Simulation summary

hydrogen interstitial close to the amorphous HfO2/amorphous SiO2 interface, on the a-SiO2 side, 2.3 Å from interface 2, bonds: 1 O at charge +1, 1 Si at charge -1
functional: HSE06
remark: one site in one model; shallow levels aren't counted; its depth differs with its charge
stable charge state at the a-HfO2 VBM: 1 e
q(E_F = E_CBM), a-HfO2: -1 e

near-interfacial V_O in an amorphous HfO2/Al2O3 bilayer, both layers amorphous, 3-coordinated site (all Al) in amorphous Al2O3, 3.1 Å away from interface 2
functional: r2SCAN
remark: one site in one model; shallow levels aren't counted; the defect moves or rebonds away from this site; a lower structure may be missing
stable charge state at the a-HfO2 VBM: 2 e
q(E_F = E_CBM), a-HfO2: 0.00 e